DFT results

Boltzmann equation in PET-MAD, on a structure that the potential relaxed and DFT didn't gives MgPtMo<sub>3</sub>O<sub>8</sub> [P6<sub>3</sub>mc] (temperature: 300) a share of the lattice thermal conductivity that is tunnelling between modes at 300 K by the Boltzmann equation in a learned potential of 1.81 %, a share of the heat-carrying phonons' scattering that is by four-phonon collisions at 300 K by the Boltzmann equation in a learned potential of 3.0 %, a free path beyond which half of the heat is carried at 300 K by the Boltzmann equation in a learned potential of 73.2 nm, a lattice thermal conductivity along a at 300 K by the Boltzmann equation in a learned potential of 13.88 W/(m K), a lattice thermal conductivity along b at 300 K by the Boltzmann equation in a learned potential of 13.88 W/(m K) and a lattice thermal conductivity along c at 300 K by the Boltzmann equation in a learned potential of 10.54 W/(m K).
r2SCAN gives the (100) MgGaAlSiN<sub>4</sub> surface [I-4] a surface energy of 3.39 J/m2.
r2SCAN+U predicts that CuBa2TeO6 [Cmc21, no. 36] has a lead of parallel spins over the best other order of -5 meV per magnetic atom.
HSE06 gives Sc5Pt2Au3Sn3Sb2 [Imm2] a calculated least direct gap of 0.63 eV, a density of 9.09 g/cm³ and an energy above competing phases of 12 meV/atom.
HSE06 gives CdAlSbTe [R3m] a volume of 32.0 Å³/atom.
r2SCAN predicts that Zr2Nb7Pb [P4/mmm] has a net magnetic moment of 0.00 μB/atom.
HSE06+D3 predicts that AgMg2GaSe4 [Pmn21] has a formation energy of -0.96 eV/atom.
HSE06 predicts that Cs4HgGa12Sb6P4 [R3] has a calculated least direct gap of 0.33 eV.
r2SCAN, for the best-conducting or the mean polarisation predicts that SrNiH3 [P63/mmc] has an energy of the lowest plasmon for the best-conducting or the mean polarisation of 1.62 eV.
r2SCAN gives Ti6NbCN6 [R3m] a formation energy of -1.73 eV/atom.
Boltzmann equation in the hybrid HSE06, with Cr's mass set to 27 gives FeCrO<sub>3</sub> [R3c] (temperature: 300, mass of: Cr, mass: 27.0) (remark: without scattering by spins) a lattice thermal conductivity along b at 300 K by the Boltzmann equation in HSE06, with one element's mass changed of 18.55 W/(m K) and a lattice thermal conductivity along c at 300 K by the Boltzmann equation in HSE06, with one element's mass changed of 21.00 W/(m K).
HSEsol gives CsCuZnTiSe4 [Ama2] a calculated least direct gap of 2.46 eV, a calculated band gap with spin-orbit coupling of 2.45 eV, a density of 4.69 g/cm³ and an energy above competing phases of 12 meV/atom.